| compound | symmetry | case | theory | remark | defect formation energy [eV] |
|---|---|---|---|---|---|
| monoclinic CsLiMgS$_2$ | C2/m | neutral cesium monovacancy, 30-atom cell, from the pure elements | LDA | doubtful: it includes the strain energy of another functional's geometry | 3.87 |
| Sc2Mn2CSi2 | I4/mmm | neutral C-on-Si antisite, 35-atom cell, from the pure elements | r²SCAN+rVV10 | doubtful: it includes the strain energy of another functional's geometry | 1.67 |
| Nb2CSe2 | P-3m1 | neutral C interstitial, 35-atom cell, from the pure elements | r²SCAN+rVV10 | - | 3.56 |
| triclinic Ga$_2$Al$_2$P$_3$As | P1 | neutral arsenic-on-phosphorus antisite defect (site 5 of 6), 32-atom cell, from the pure elements | r²SCAN | - | 0.22 |